formula  system  theory  remark  thermochemical threshold at 0 K [eV]
the gas-phase dissociative electron attachment e⁻ + SiH3(NEt2) → SiH2(NEt2)⁻ + H  -  ωB97M-V//ωB97X-D3(BJ)  not checked against measurements  2.61
gas-phase dissociative electron attachment e⁻ + n-C3F7 → CF3CF2CF⁻ + F  parent molecule: heptafluoropropyl radical  PBE0-D3(BJ)//ωB97X-D3(BJ)  not checked against measurements  2.88
the gas-phase dissociative electron attachment e⁻ + InCl2(OH) → InCl2⁻ + OH  -  r²SCAN-D4//ωB97X-D3(BJ)  not checked against measurements  0.13
the gas-phase dissociative electron attachment e⁻ + CMe4 → CH2tBu + H⁻  parent molecule: neopentane  r²SCAN-D4//ωB97X-D3(BJ)  not checked against measurements  3.44
gas-phase ion-pair formation e⁻ + InMe2(NCO) → InMe(NCO)⁺ + CH3⁻ + e⁻  -  PBE0-D3(BJ)//ωB97X-D3(BJ)  not checked against measurements  9.60
gas-phase dissociative electron attachment e⁻ + Ta(NMe2)3 → Ta(NMe2)2⁻ + NMe2  -  PBE0-D3(BJ)//ωB97X-D3(BJ)  not checked against measurements  3.52
gas-phase dissociative electron attachment e⁻ + AcOMe → CH3OC(O)CH2⁻ + H  parent molecule: methyl acetate  r²SCAN-D4//ωB97X-D3(BJ)  not checked against measurements  2.46
gas-phase dissociative attachment (e + SiH₃SiH → SiH₃ + SiH⁻)  -  r²SCAN-D4//ωB97X-D3(BJ)  not checked against measurements  1.02